At the LDA level, Sc_Al (site 3 of 4) in ordered Ga₀.₃₇₅Al₀.₆₂₅N (Pm) (sublattice concentration 1/10) shows a calculated largest energy gap near the Fermi level of 3.344 eV and a calculated E_LUMO − E_HOMO of 3.344 eV.
According to r2SCAN+D4, a sheet of B2S2O9 (C2) (1 layer) has a CBM depth below vacuum of 1.93 eV.